Simulation summary

r²SCAN run on HfNbMnCo [F-43m] finished: absorption of a small sphere in water (400 to 700 nm) = 8.8 μm²/μm³, absorption of a small sphere in water (700 to 1350 nm) = 3.9 μm²/μm³
r²SCAN run on Y2ScIn2 [Immm] finished: absorption of a small sphere in water (400 to 700 nm) = 24 μm²/μm³, absorption of a small sphere in water (700 to 1350 nm) = 6.9 μm²/μm³
r²SCAN run on CInMnY2 [P4/mmm, No. 123] finished: absorption of a small sphere in water (400 to 700 nm) = 16 μm²/μm³, absorption of a small sphere in water (700 to 1350 nm) = 5.6 μm²/μm³
r²SCAN run on C3Ti2Zr2 [C2/m, No. 12] finished: absorption of a small sphere in water (400 to 700 nm) = 14 μm²/μm³, absorption of a small sphere in water (700 to 1350 nm) = 6.6 μm²/μm³